Within r2SCAN with spin-orbit coupling, YAsO [P4/nmm] is found to have a band gap calculated with r2SCAN including spin-orbit coupling of 0.00 eV.

Within r2SCAN with spin-orbit coupling, In2BiP [I-42d] is found to have a band gap calculated with r2SCAN including spin-orbit coupling of 0.05 eV.

Pb2Bi2Po2S3 [P-3m1, trigonal] was studied in r2SCAN with spin-orbit coupling, where its band gap calculated with r2SCAN including spin-orbit coupling equals 0.03 eV.

the barium titanium oxide Ba2Ti11O24 [P1, triclinic] was studied in r2SCAN with spin-orbit coupling, where its band gap calculated with r2SCAN including spin-orbit coupling equals 3.12 eV.